First-principles data

At the r2SCAN meta-GGA level, AgAl2 [P-3m1] shows a superconducting temperature at other mu star (0.10) of 0.12 K and a superconducting temperature at other mu star (0.16) of 0.00 K.